Simulation summary

HSE06+D3 run on CdCl2-type nickel dioxide, two-dimensional (2D) nanosheet, thickness of 3 layers finished: ⟨d_NN⟩ = 1.846 Å, thickness between the outermost atoms = 11.08 Å, average interlayer spacing = 4.605 Å
DFT-r2SCAN run on Y2Mo2Ge2C (space group C2/m), (100) surface, 9.2 Å film finished: ⟨d_NN⟩ = 2.287 Å, separation of the film's two opposite outermost atomic planes = 8.008 Å, smallest interatomic separation = 1.853 Å
r2SCAN+SOC run on PtGaAl4 (110) surface (space group No. 141), 8.4 Å thick finished: surface energy γ = 1.36 J m-2
DFT-r2SCAN run on RuPt3 (space group P4/mmm), (110) surface, 3.9 Å film finished: surface energy γ = 2.29 J m-2
DFT-PBEsol run on Ta2WMo6 (100) surface (space group No. 12), 12.2 Å thick finished: calculated bandgap energy = 0.00 eV
rev-vdW-DF2 run on InGaAl4Se6 (space group Cm) finished: electron effective mass m* = 0.26 m0
DFT-PBEsol run on CoPd2 (space group No. 12) finished: smallest interatomic separation = 2.452 Å
optPBE-vdW run on Sr3YZn4 (space group No. 123) finished: density of states within about 0.4 eV of the Fermi energy = 0.709 states/eV per atom
DFT-HSE06 run on RbLi2SbBr6 (space group R-3) finished: calculated maximum gap around the Fermi energy = 3.709 eV, calculated energy of the lowest unoccupied state relative to the highest occupied state = 3.709 eV
HSEsol run on In4P3As, (11-20) film, about 10 Å thick ({110} on the underlying cubic axes), with N for the outermost As finished: calculated minimum direct band gap = 1.392 eV
DFT-HSE06 run on MgPt5Pd2 (space group No. 12), In at the Pd position (In(Pd)), 1 in every 8 substituted finished: density of states within about 0.4 eV of the Fermi energy = 0.603 states/eV per atom
SG4 run on La6Co2Pd (space group No. 162) finished: density of states within about 0.2 eV of the Fermi energy = 0.991 states/eV per atom
DFT-r2SCAN run on LaAg2Sn2 (space group No. 139), neutral Sn-site vacancy (V(Sn)), supercell size: 25 atoms finished: mean outward NN displacement Δr around the defect = -0.392 Å, largest atomic shift in the host crystal = 0.672 Å
DFT-r2SCAN run on Ta3NbMo2 (space group P4/mmm), neutral Nb-on-Ta antisite (14-fold site), 24-atom cell, from the pure elements finished: formation energy E_f = 0.05 eV
rMS-RPBEl run on LaYBiTe (space group No. 160), Se at the Te position (Se(Te)), 1 in every 7 substituted (remark: doubtful: it includes the strain energy of another functional's geometry) finished: substitutional energy = -0.48 eV
PET-OMat-S (machine-learned potential) run on Na2PuCl6 (space group No. 12) finished: cell volume per atom = 32.1 Å³ per atom